Simulation summary

Formula & Case & Functional & net spin moment [μB per atom] \\
\hline
α-CrSr$_2$O$_4$ (001) & 6.3-Å-thick slab & PBEsol & 0.28 \\